Calculated properties

crystal; space group; theory; result
trigonal Y₃Bi₂Sb; P3̄m1, #164; HSE06 hybrid DFT; computed energy band gap 0.00 eV
tetragonal SrLa₄Te₅; I4/mmm, #139; r2SCAN+rVV10; avg. Im ε_inter for λ from 800 to 2500 nm 5.0
Nb4FeSi3; I4/mcm; r2SCAN meta-GGA; "spontaneous magnetization 0.24 T; spin polarisation at the Fermi level -25 %"
NiGeTe4; P2/m; r2SCAN+rVV10; density of states at the Fermi level 0.58 per eV per atom
orthorhombic CsBa₂NpO₅; Immm, #71; r2SCAN meta-GGA; ΔHf -2.96 eV per atom
AgGaS2; Pna21; r2SCAN meta-GGA; "⟨q_Bader⟩(Ag) 0.45 e; ⟨q_Bader⟩(Ga) 1.34 e; ⟨q_Bader⟩(S) -0.89 e"
Fe4Rh2Ir3; C2/m; r2SCAN meta-GGA; "Vzz(Rh) 3.12 ×10²¹ V/m²; quadrupole asymmetry parameter for rhodium 0.67"
hexagonal Sr₂Rh₃Sb; P6₃/mmc, #194; r2SCAN meta-GGA; B0 103 GPa